Calculated properties

With r²SCAN, we obtain for Ti2NbZn6 [No. 191] a plasma energy of 2.89 eV, an rms Fermi velocity ⟨v_F²⟩^(1/2) of 2.89 ×10⁵ m/s, a resistivity–mean free path product (ρλ) of 18.0 ×10⁻¹⁶ Ω m², a min. plasma freq. of 1.96 eV, a largest principal plasma frequency of 4.17 eV and an electrical resistivity times electron mean free path (ρ·λ) for transport along the best axis of 9.06 ×10⁻¹⁶ Ω m².